## O9V4Zn2 in P-1, no. 2, share: 40
HSE06 with 40% exact exchange results
HSE06 gap at a Fock exchange fraction of 40%: 2.27 eV